* SrAs2O6 (P-31m): DFT-r2SCAN K/μ 1.91, longitudinal sound velocity 6.57 km s⁻¹, S-wave velocity V_S 3.65 km s⁻¹, average speed of sound 4.06 km s⁻¹, T_D 522 K, κ_L,min 1.4 W/m·K
* Zr3V2Ga3 (P63/mcm): DFT-r2SCAN (remark: metallic, and in good metals electrons carry most of the heat) K/μ 1.62, longitudinal sound velocity 5.54 km s⁻¹, S-wave velocity V_S 3.22 km s⁻¹, average speed of sound 3.58 km s⁻¹, T_D 407 K, κ_L,min 0.98 W/m·K
* La2NiRuO6 (P21/c): r2SCAN+U K/μ 3.15, longitudinal sound velocity 5.75 km s⁻¹, S-wave velocity V_S 2.72 km s⁻¹, average speed of sound 3.06 km s⁻¹, T_D 394 K, κ_L,min 1.2 W/m·K
* Na4NiTeO6 (P-1): r2SCAN+U K/μ 1.50, longitudinal sound velocity 5.96 km s⁻¹, S-wave velocity V_S 3.54 km s⁻¹, average speed of sound 3.92 km s⁻¹, T_D 518 K, κ_L,min 1.4 W/m·K
* La2Co2Sn2C (C2/m): DFT-r2SCAN (remark: metallic, and in good metals electrons carry most of the heat) K/μ 2.22, longitudinal sound velocity 4.33 km s⁻¹, S-wave velocity V_S 2.30 km s⁻¹, average speed of sound 2.57 km s⁻¹, T_D 278 K, κ_L,min 0.66 W/m·K
* CuInTiTe3 (Cmcm): r2SCAN+rVV10 (remark: metallic, and in good metals electrons carry most of the heat) K/μ 1.80, longitudinal sound velocity 3.15 km s⁻¹, S-wave velocity V_S 1.78 km s⁻¹, average speed of sound 1.98 km s⁻¹, T_D 201 K, κ_L,min 0.43 W/m·K
* Li7Sn2 (Cmmm): DFT-r2SCAN (remark: metallic, and in good metals electrons carry most of the heat) K/μ 1.10, longitudinal sound velocity 4.63 km s⁻¹, S-wave velocity V_S 2.97 km s⁻¹, average speed of sound 3.26 km s⁻¹, T_D 373 K, κ_L,min 0.87 W/m·K
* Pt8In2P (P4/mmm): DFT-r2SCAN (remark: metallic, and in good metals electrons carry most of the heat) K/μ 3.28, longitudinal sound velocity 4.26 km s⁻¹, S-wave velocity V_S 1.98 km s⁻¹, average speed of sound 2.23 km s⁻¹, T_D 264 K, κ_L,min 0.72 W/m·K
* Zn4In2O7 (P63/mmc): DFT-r2SCAN K/μ 3.15, longitudinal sound velocity 5.93 km s⁻¹, S-wave velocity V_S 2.80 km s⁻¹, average speed of sound 3.15 km s⁻¹, T_D 403 K, κ_L,min 1.2 W/m·K
* LaYRh2In4 (Amm2): DFT-r2SCAN (remark: metallic, and in good metals electrons carry most of the heat) K/μ 3.07, longitudinal sound velocity 3.94 km s⁻¹, S-wave velocity V_S 1.88 km s⁻¹, average speed of sound 2.11 km s⁻¹, T_D 223 K, κ_L,min 0.54 W/m·K
* LaPd4Ga2Al (R-3m): DFT-r2SCAN (remark: metallic, and in good metals electrons carry most of the heat) K/μ 2.93, longitudinal sound velocity 4.39 km s⁻¹, S-wave velocity V_S 2.12 km s⁻¹, average speed of sound 2.39 km s⁻¹, T_D 273 K, κ_L,min 0.71 W/m·K
* La3Zn2Sn2 (Immm): DFT-r2SCAN (remark: metallic, and in good metals electrons carry most of the heat) K/μ 1.67, longitudinal sound velocity 4.01 km s⁻¹, S-wave velocity V_S 2.31 km s⁻¹, average speed of sound 2.57 km s⁻¹, T_D 250 K, κ_L,min 0.51 W/m·K